First-principles data

Ba2CdO2S2Zn (P3m1), neutral S vacancy (next to 3 Zn), 32 atoms per supercell
functional: DD-RSH-CAM+SOC
calculated maximum bandgap in the neighbourhood of the Fermi energy: 2.868 eV
calculated energy of the lowest unoccupied state relative to the highest occupied state: 2.868 eV